DFT results

- wurtzite Al₀.₇₅Sc₀.₂₅N:Zr with 6.25% cation-site substitution and 2.08% of cation sites vacant for charge compensation, stress-free, one quasi-random Al32Sc12Zr3N48 cell, uniform polarization reversal through the layered hexagonal structure: GGA-PBEsol (remark: not checked against measurements) polarisation switching barrier 57.5 meV per formula unit, E_reversed − E_initial (dopants fixed in place) 8.6 meV per formula unit, c-axis spontaneous polarization, half the polarization change on switching 99.1 μC/cm2
- wurtzite-type AlN, stress-free, uniform polarization reversal through the layered hexagonal structure: HSE06 on r²SCAN+rVV10 geometries (remark: not checked against measurements) polarisation switching barrier 223.6 meV per formula unit